Relaxed structures from a DFT study of S on Zn's site at the S core of the 30° Shockley partial in ZnS (F-43m)

They can include metastable forms and reference structures, such as a clean host or a free molecule. Learned potentials proposed many of the starting structures, and made any amorphous part.

The defect in the dipole's cell (S289Zn287), relaxed in r2SCAN:
576
Lattice="20.4859 -18.6917 0.9476 19.2474 18.6917 -1.1336 0 0 15.2456" pbc="T T T"
Zn 12.669 9.67 -0.504
Zn 25.897 9.775 -0.496
S 12.7 12.035 -0.479
S 21.537 5.83 -0.375
Zn 17.069 6.549 -0.402
Zn 23.714 6.639 -0.419
S 17.095 8.901 -0.419
S 23.71 8.96 -0.426
Zn 19.292 9.69 -0.396
S 19.324 12.03 -0.366
S 25.907 12.087 -0.441
Zn 14.921 12.782 -0.394
Zn 21.525 12.834 -0.379
S 21.573 15.167 -0.307
Zn 17.196 15.917 -0.284
S 24.051 -0.394 -0.068
Zn 19.674 0.383 -0.067
Zn 26.17 0.456 -0.099
S 17.537 -0.43 -0.016
S 13.847 0.238 -0.014
S 22.034 -3.507 0.122
Zn 24.217 -2.732 0.121
S 28.76 -3.423 0.212
Zn 17.615 -2.749 0.171
Zn 28.739 -5.808 0.281
S 15.473 -3.63 0.346
Zn 13.286 -8.955 0.438
Zn 15.484 -5.933 0.363
S 11.074 -9.705 0.524
S 13.271 -6.651 0.506
Zn 31.003 -2.776 0.54
Zn 8.865 -5.814 0.62
S 35.457 -3.559 0.635
S 8.869 -3.511 0.716
Zn 11.055 -2.63 0.666
Zn 4.534 -2.707 0.792
S 31.191 -0.398 0.823
S 37.785 -0.432 0.78
Zn 35.618 0.367 0.823
S 4.609 -0.372 0.896
S 11.007 -0.389 0.904
Zn 2.436 0.401 0.939
Zn 8.934 0.41 0.924
S 35.743 2.696 1.008
S 9.203 2.761 1.1
Zn 4.795 3.532 1.064
Zn 11.486 3.46 1.141
Zn 31.467 3.606 1.132
S 31.439 5.899 1.215
Zn 7.092 6.639 1.166
Zn 29.268 0.638 1.324
S 11.503 5.839 1.28
S 29.251 2.882 1.357
Zn 13.74 6.518 1.405
Zn 27.009 6.7 1.374
S 13.77 8.891 1.411
S 27.009 9.003 1.4
S 16.08 2.677 1.505
S 18.217 5.805 1.515
S 24.842 5.867 1.485
Zn 20.404 6.593 1.529
S 20.406 8.927 1.51
Zn 15.977 9.658 1.483
Zn 22.598 9.732 1.485
S 16.016 12.011 1.513
S 22.62 12.059 1.521
Zn 18.225 12.797 1.543
Zn 24.817 12.873 1.474
S 22.727 2.722 1.619
Zn 18.259 3.468 1.588
Zn 24.873 3.553 1.554
S 18.279 15.138 1.617
Zn 20.491 15.946 1.607
S 27.338 -0.369 1.835
Zn 22.925 0.403 1.822
S 20.779 -0.408 1.857
Zn 16.455 0.4 1.879
S 23.061 -15.954 2.029
S 25.373 -3.475 2.043
Zn 20.9 -2.737 2.02
S 14.344 -0.575 1.957
Zn 18.705 -15.198 2.081
S 25.355 -12.816 2.089
Zn 20.967 -12.066 2.114
S 27.609 -9.696 2.147
Zn 23.192 -8.942 2.124
S 23.197 -6.601 2.108
Zn 25.395 -5.829 2.118
S 18.73 -3.534 2.083
Zn 27.576 -2.737 2.083
S 18.764 -12.871 2.165
S 20.992 -9.732 2.152
Zn 16.601 -8.989 2.236
Zn 29.827 -8.949 2.215
S 29.851 -6.579 2.202
Zn 18.769 -5.858 2.152
Zn 14.407 -12.047 2.259
S 14.39 -9.74 2.331
S 16.594 -6.68 2.263
Zn 14.334 -2.903 2.25
Zn 9.967 -8.922 2.443
Zn 12.165 -5.86 2.429
Zn 32.085 -5.886 2.37
S 32.125 -3.52 2.448
S 9.958 -6.617 2.513
S 12.14 -3.559 2.517
Zn 34.368 -2.784 2.543
Zn 7.813 -2.688 2.63
S 5.601 -3.498 2.69
S 34.493 -0.435 2.717
Zn 12.143 0.33 2.746
Zn 38.893 0.37 2.696
S 1.337 -0.406 2.842
S 7.805 -0.367 2.812
Zn 5.665 0.433 2.834
Zn 32.366 0.425 2.752
Zn 34.696 3.513 2.925
S 32.48 2.734 3.02
S 5.87 2.768 2.976
Zn 8.113 3.53 2.989
S 12.605 2.646 3.082
S 8.174 5.88 3.084
Zn 30.342 6.688 3.137
Zn 10.406 6.609 3.167
S 10.436 8.972 3.188
Zn 28.111 3.651 3.275
S 14.854 5.731 3.336
S 28.134 5.937 3.269
Zn 12.667 9.672 3.306
Zn 25.901 9.779 3.316
S 12.699 12.035 3.333
Zn 14.853 3.348 3.361
S 21.539 5.83 3.438
Zn 17.053 6.527 3.41
Zn 23.715 6.641 3.394
S 17.084 8.883 3.393
S 23.713 8.962 3.385
Zn 19.283 9.681 3.416
S 19.32 12.023 3.446
S 25.915 12.093 3.369
Zn 14.92 12.782 3.418
Zn 21.522 12.83 3.434
S 19.423 2.7 3.512
S 26.002 2.758 3.466
Zn 21.59 3.502 3.515
S 21.57 15.163 3.506
Zn 17.194 15.917 3.529
S 24.046 -0.395 3.745
Zn 19.649 0.377 3.744
Zn 26.166 0.456 3.713
S 17.507 -0.428 3.806
Zn 21.981 -15.177 3.941
S 22.031 -3.507 3.936
Zn 24.214 -2.732 3.933
S 19.773 -15.987 3.98
S 22.054 -12.841 4.014
Zn 24.264 -12.048 3.998
S 24.3 -9.704 4.029
Zn 26.508 -8.928 4.048
S 26.529 -6.57 4.031
Zn 22.071 -5.843 4.011
S 28.761 -3.423 4.024
Zn 17.597 -2.751 3.98
Zn 17.684 -12.082 4.08
S 17.696 -9.763 4.135
Zn 19.889 -8.959 4.062
S 19.883 -6.63 4.057
Zn 28.74 -5.808 4.093
S 15.474 -12.861 4.152
Zn 13.288 -8.951 4.25
Zn 15.479 -5.894 4.171
S 15.453 -3.595 4.157
S 11.076 -9.702 4.336
S 13.274 -6.647 4.317
Zn 8.874 -5.811 4.432
S 35.456 -3.559 4.447
Zn 31.004 -2.776 4.351
S 8.889 -3.498 4.519
Zn 11.099 -2.702 4.456
Zn 4.53 -2.711 4.607
S 31.192 -0.398 4.634
S 37.784 -0.432 4.594
Zn 35.617 0.367 4.635
S 4.591 -0.377 4.737
S 11.111 -0.395 4.68
Zn 8.971 0.411 4.682
Zn 2.422 0.402 4.766
S 35.742 2.696 4.82
S 9.216 2.751 4.895
Zn 4.789 3.535 4.886
Zn 31.468 3.607 4.943
Zn 11.485 3.437 4.971
S 31.44 5.9 5.026
Zn 7.082 6.645 4.987
Zn 29.269 0.639 5.132
S 11.51 5.807 5.071
S 29.252 2.883 5.167
Zn 13.74 6.519 5.226
Zn 27.009 6.701 5.186
S 13.767 8.886 5.221
S 27.01 9.005 5.212
S 16.064 2.656 5.31
S 18.208 5.793 5.325
S 24.842 5.866 5.297
Zn 20.397 6.587 5.338
S 20.404 8.923 5.321
Zn 15.976 9.654 5.295
Zn 22.596 9.731 5.296
S 16.015 12.007 5.325
S 22.623 12.059 5.332
Zn 24.823 12.873 5.286
S 22.725 2.72 5.433
Zn 18.246 3.451 5.392
Zn 24.871 3.552 5.366
Zn 18.224 12.794 5.355
S 18.278 15.136 5.429
Zn 20.49 15.944 5.421
S 14.257 -0.553 5.625
S 27.339 -0.37 5.643
Zn 22.91 0.4 5.632
S 20.761 -0.409 5.666
Zn 16.308 0.336 5.689
S 23.057 -15.953 5.845
Zn 20.889 -2.738 5.831
Zn 18.704 -15.198 5.893
S 25.349 -12.815 5.906
Zn 20.966 -12.067 5.925
Zn 23.192 -8.943 5.935
S 23.198 -6.602 5.918
Zn 25.395 -5.829 5.929
S 18.718 -3.529 5.895
S 25.373 -3.477 5.853
Zn 27.576 -2.737 5.893
S 18.764 -12.871 5.975
S 20.993 -9.734 5.962
S 27.605 -9.693 5.962
Zn 16.597 -8.972 6.047
Zn 29.822 -8.944 6.031
S 29.849 -6.577 6.015
Zn 18.763 -5.851 5.964
Zn 14.408 -12.045 6.069
S 14.391 -9.738 6.141
S 16.583 -6.661 6.073
Zn 14.338 -2.75 6.097
Zn 12.171 -5.854 6.241
Zn 32.084 -5.886 6.183
Zn 9.968 -8.919 6.255
S 9.961 -6.613 6.325
S 12.156 -3.557 6.331
S 32.124 -3.52 6.26
Zn 34.367 -2.785 6.356
Zn 7.83 -2.695 6.446
S 5.616 -3.496 6.499
S 34.492 -0.435 6.529
Zn 38.889 0.371 6.512
S 7.887 -0.367 6.596
Zn 5.723 0.422 6.637
Zn 12.405 0.35 6.583
Zn 32.365 0.425 6.563
S 1.33 -0.409 6.663
Zn 34.695 3.513 6.736
S 32.479 2.735 6.832
S 5.888 2.76 6.782
Zn 8.127 3.518 6.805
S 12.616 2.69 6.901
S 8.18 5.869 6.889
Zn 30.342 6.688 6.947
Zn 10.412 6.594 6.97
S 10.438 8.96 6.992
Zn 28.112 3.651 7.085
S 14.861 5.747 7.15
S 28.134 5.937 7.08
Zn 12.667 9.666 7.121
Zn 25.9 9.78 7.128
S 12.698 12.03 7.145
Zn 14.861 3.371 7.166
S 21.533 5.827 7.248
Zn 17.062 6.531 7.224
Zn 23.711 6.639 7.204
S 17.087 8.885 7.205
S 23.712 8.962 7.196
Zn 19.285 9.682 7.227
S 25.918 12.095 7.181
Zn 14.92 12.779 7.23
Zn 21.525 12.831 7.244
S 19.411 2.697 7.32
S 26.003 2.758 7.277
Zn 21.581 3.497 7.326
S 19.323 12.024 7.257
S 21.578 15.164 7.316
Zn 17.193 15.915 7.34
S 24.051 -0.397 7.546
Zn 26.169 0.455 7.519
S 17.468 -0.431 7.599
Zn 19.614 0.372 7.551
S 22.032 -3.51 7.741
Zn 24.214 -2.734 7.742
S 19.771 -15.987 7.792
Zn 21.979 -15.176 7.757
S 22.051 -12.84 7.827
Zn 24.26 -12.046 7.814
S 24.297 -9.702 7.842
S 26.527 -6.568 7.844
Zn 22.07 -5.845 7.82
S 28.76 -3.421 7.835
Zn 17.58 -2.748 7.798
Zn 17.683 -12.083 7.888
S 17.695 -9.763 7.939
Zn 19.889 -8.961 7.871
Zn 26.505 -8.925 7.863
S 19.883 -6.634 7.862
Zn 28.737 -5.805 7.905
S 15.473 -12.861 7.963
Zn 15.468 -5.872 7.985
S 15.431 -3.572 7.982
S 11.076 -9.703 8.146
Zn 13.289 -8.953 8.06
S 13.272 -6.651 8.128
Zn 8.88 -5.808 8.247
Zn 31.002 -2.775 8.163
S 35.455 -3.562 8.258
S 8.901 -3.494 8.336
Zn 11.119 -2.705 8.268
Zn 4.54 -2.71 8.417
S 11.203 -0.391 8.418
S 31.19 -0.397 8.445
S 37.78 -0.434 8.408
Zn 35.615 0.368 8.448
S 4.621 -0.376 8.534
Zn 9.046 0.402 8.498
Zn 2.446 0.399 8.571
S 35.741 2.696 8.632
S 9.231 2.747 8.706
Zn 4.801 3.529 8.694
Zn 11.49 3.458 8.803
Zn 31.467 3.606 8.754
S 31.439 5.899 8.837
Zn 7.088 6.639 8.796
Zn 29.267 0.638 8.944
S 11.512 5.823 8.881
S 29.251 2.882 8.978
Zn 27.008 6.699 8.996
S 13.77 8.885 9.035
S 27.007 9.002 9.023
S 16.055 2.659 9.113
S 18.207 5.789 9.139
S 24.841 5.866 9.106
Zn 13.746 6.516 9.052
S 20.404 8.922 9.132
Zn 15.978 9.654 9.109
Zn 22.596 9.731 9.107
S 16.016 12.007 9.136
S 22.624 12.059 9.143
Zn 24.823 12.875 9.097
S 22.725 2.721 9.241
Zn 18.242 3.445 9.206
Zn 24.871 3.552 9.176
Zn 20.395 6.586 9.15
Zn 18.226 12.794 9.166
S 18.281 15.136 9.239
Zn 20.494 15.944 9.229
S 20.782 -0.413 9.449
Zn 22.924 0.401 9.43
S 27.337 -0.37 9.455
Zn 16.288 0.341 9.457
Zn 20.891 -2.741 9.636
S 23.066 -15.955 9.653
Zn 18.703 -15.197 9.705
S 25.353 -12.819 9.714
Zn 20.964 -12.065 9.739
Zn 23.19 -8.942 9.749
S 23.196 -6.601 9.73
Zn 25.393 -5.828 9.742
S 18.724 -3.543 9.695
S 25.371 -3.475 9.664
Zn 27.575 -2.736 9.705
S 18.762 -12.87 9.785
S 20.991 -9.732 9.774
S 27.607 -9.696 9.77
Zn 29.823 -8.945 9.835
S 29.849 -6.577 9.822
Zn 18.764 -5.862 9.769
Zn 14.406 -12.046 9.882
Zn 16.596 -8.983 9.852
S 16.585 -6.674 9.871
Zn 14.33 -2.786 9.92
S 14.388 -9.739 9.955
Zn 32.084 -5.886 9.993
Zn 9.966 -8.923 10.066
S 9.958 -6.62 10.139
Zn 12.169 -5.864 10.053
S 12.153 -3.575 10.143
S 32.123 -3.52 10.07
S 14.341 -0.556 10.063
Zn 34.366 -2.785 10.166
S 5.619 -3.495 10.309
Zn 7.835 -2.686 10.263
S 34.49 -0.435 10.341
Zn 38.895 0.371 10.319
S 7.918 -0.363 10.394
Zn 12.286 0.334 10.444
Zn 5.755 0.417 10.439
Zn 32.364 0.425 10.375
S 1.338 -0.408 10.465
Zn 34.694 3.512 10.548
S 32.478 2.734 10.643
S 5.894 2.758 10.591
Zn 8.138 3.51 10.625
S 12.593 2.689 10.711
S 8.183 5.868 10.696
Zn 10.411 6.61 10.781
Zn 30.341 6.684 10.759
S 10.437 8.974 10.799
Zn 28.111 3.649 10.896
S 28.132 5.935 10.891
Zn 12.668 9.672 10.933
Zn 25.898 9.777 10.939
Zn 14.842 3.33 10.987
S 14.86 5.725 10.968
Zn 17.054 6.524 11.037
Zn 23.713 6.64 11.015
S 17.086 8.881 11.017
S 23.71 8.961 11.007
Zn 19.284 9.68 11.039
S 12.699 12.036 10.955
S 25.911 12.089 10.993
Zn 14.921 12.782 11.041
S 19.42 2.697 11.132
S 26.002 2.758 11.088
Zn 21.585 3.502 11.136
S 21.537 5.83 11.058
S 19.322 12.022 11.068
Zn 21.524 12.83 11.055
S 21.577 15.164 11.126
Zn 17.195 15.917 11.15
Zn 19.692 0.376 11.349
Zn 26.166 0.455 11.332
S 17.577 -0.453 11.35
S 24.046 -0.394 11.359
S 19.775 -15.987 11.602
Zn 21.984 -15.177 11.564
S 22.054 -12.841 11.637
Zn 24.264 -12.049 11.623
Zn 22.068 -5.842 11.632
S 22.03 -3.506 11.552
S 28.76 -3.423 11.646
Zn 17.602 -2.761 11.603
Zn 24.213 -2.731 11.553
Zn 17.683 -12.085 11.7
S 17.694 -9.766 11.749
S 24.299 -9.704 11.652
Zn 19.887 -8.96 11.684
Zn 26.508 -8.928 11.673
S 19.881 -6.633 11.676
S 26.528 -6.57 11.654
Zn 28.739 -5.809 11.716
S 15.473 -12.862 11.774
Zn 15.48 -5.93 11.796
S 15.467 -3.64 11.792
Zn 13.284 -8.954 11.876
S 13.267 -6.652 11.95
S 11.073 -9.707 11.958
Zn 31.002 -2.776 11.974
Zn 11.088 -2.652 12.047
Zn 8.871 -5.812 12.059
S 35.456 -3.559 12.069
S 8.887 -3.508 12.151
Zn 4.539 -2.71 12.225
S 37.783 -0.432 12.215
S 4.622 -0.376 12.328
S 11.217 -0.417 12.296
S 31.19 -0.398 12.258
Zn 9.116 0.376 12.324
Zn 35.616 0.367 12.257
Zn 2.448 0.4 12.374
S 35.742 2.695 12.442
S 9.226 2.742 12.519
Zn 4.804 3.528 12.501
Zn 11.486 3.449 12.631
Zn 31.466 3.605 12.566
S 31.438 5.898 12.649
Zn 7.095 6.637 12.605
S 11.505 5.844 12.681
Zn 29.266 0.637 12.756
S 29.25 2.881 12.79
Zn 27.009 6.698 12.808
S 13.771 8.892 12.843
S 27.007 9.001 12.835
S 16.063 2.62 12.937
S 18.211 5.788 12.949
S 24.842 5.866 12.918
Zn 13.739 6.516 12.86
S 20.405 8.922 12.943
Zn 15.978 9.658 12.917
Zn 22.596 9.73 12.918
S 16.017 12.011 12.946
Zn 24.819 12.875 12.908
Zn 18.235 3.445 13.015
Zn 24.873 3.553 12.988
Zn 20.397 6.585 12.961
S 22.621 12.059 12.955
Zn 18.226 12.797 12.976
S 18.28 15.138 13.049
Zn 20.494 15.946 13.039
S 22.727 2.723 13.053
Zn 16.499 0.317 13.225
S 20.787 -0.407 13.286
S 27.336 -0.37 13.266
Zn 22.931 0.403 13.254
S 23.068 -15.955 13.463
Zn 18.705 -15.198 13.515
S 25.357 -12.819 13.523
Zn 20.966 -12.066 13.548
S 23.196 -6.6 13.54
S 18.732 -3.537 13.516
S 25.371 -3.475 13.475
Zn 20.9 -2.736 13.452
Zn 27.575 -2.737 13.516
S 14.448 -0.646 13.497
S 18.763 -12.871 13.596
S 20.991 -9.733 13.585
S 27.609 -9.697 13.581
Zn 23.191 -8.942 13.558
S 29.85 -6.579 13.636
Zn 18.768 -5.86 13.586
Zn 25.394 -5.828 13.552
Zn 14.405 -12.049 13.693
Zn 16.601 -8.997 13.669
Zn 29.827 -8.949 13.651
S 16.596 -6.69 13.694
Zn 14.312 -2.945 13.699
S 14.39 -9.744 13.766
Zn 32.084 -5.886 13.805
Zn 9.966 -8.924 13.878
Zn 12.155 -5.842 13.87
S 32.124 -3.52 13.882
S 9.954 -6.622 13.95
S 12.112 -3.55 13.97
Zn 34.367 -2.784 13.977
S 5.609 -3.496 14.122
Zn 7.825 -2.682 14.068
Zn 38.895 0.371 14.128
S 7.887 -0.361 14.198
S 34.492 -0.435 14.151
Zn 5.732 0.421 14.242
Zn 32.365 0.424 14.186
S 1.338 -0.406 14.27
S 5.887 2.76 14.405
Zn 8.136 3.509 14.424
Zn 34.695 3.511 14.359
S 32.478 2.734 14.455
S 12.594 2.812 14.519
S 8.185 5.869 14.51
Zn 10.422 6.593 14.594
Zn 30.342 6.685 14.571
S 10.44 8.965 14.617
Zn 28.112 3.65 14.709
S 28.133 5.936 14.703
Zn 14.806 3.362 14.777
S 14.887 5.766 14.771
S 19.419 2.702 14.945
S 26.003 2.758 14.9
Zn 21.586 3.503 14.946
S 19.774 -15.986 15.413
Zn 21.983 -15.177 15.373
S 22.055 -12.84 15.447
Zn 24.265 -12.048 15.431
Zn 22.072 -5.843 15.445
Zn 17.685 -12.088 15.513
S 24.299 -9.703 15.463
Zn 19.889 -8.961 15.496
Zn 26.509 -8.928 15.482
S 19.885 -6.633 15.49
S 26.528 -6.569 15.465
S 15.474 -12.863 15.586
S 17.698 -9.77 15.568
